First-principles data

| Formula | Symmetry | System | Method | Result | experiment |
|---|---|---|---|---|---|
| MoTi2C | C2/m | - | DFT-r2SCAN | ΔHf -0.49 eV per atom | - |
| ordered InP0.75As0.25 | R3m | - | DFT-r2SCAN | theoretical smallest valence-to-conduction band gap at the same k-point 0.676 eV | - |
| Na2SiSeO6 | R3 | - | r2SCAN-L | atomic volume 10.6 Å³/atom | - |
| Co2LaBSi | I4mm | - | DFT-HSE06 | atomic volume 14.6 Å³/atom | - |
| ordered In0.25Al0.75S | P6_3mc | - | r2SCAN+D3(BJ) | atomic volume 22.8 Å³/atom | - |
| nickelous oxide | R-3m | -3% uniaxial strain along [1-100], other dimensions held | PBEsol+SOC | maximum local spin moment 1.235 Bohr magnetons; largest absolute orbital contribution to an atom's magnetic moment 0.114 Bohr magnetons | unstrained NiO (NaCl type, rhombohedrally distorted, R-3m): ordered moment 1.8 μB (for Ni) |
| Sr2PdPtGe6 | Amm2 | - | DFT-PBEsol | atomic volume 20.2 Å³/atom | - |
| Cd4Hg2Se2TeS3 | C2 | - | Stillinger-Weber (force field) | speed of sound (shear waves, polycrystal) 2.116 km/s; elastic Debye temperature θD 233.3 K | - |
| Fe3LaSr2O9 | P-3m1 | - | vdW-DF-C09 | theoretical VBM–CBM gap 0.00 eV | - |
| VTaTi2C4 | R-3m | - | MACE-MPA-0 (machine-learned potential) | ΔHf -0.74 eV per atom | - |
| L21 SnRu2Zr | - | - | SCAN | atomic volume 16.4 Å³/atom | - |
| BiCu2LaO2S2 | P4mm | - | SevenNet-l3i5 (machine-learned potential) | elastic constant C44 10.08 GPa; ν (Hill average) 0.356; polycrystalline longitudinal sound velocity 3.754 km/s; speed of sound (shear waves, polycrystal) 1.773 km/s; elastic Debye temperature θD 231.3 K | - |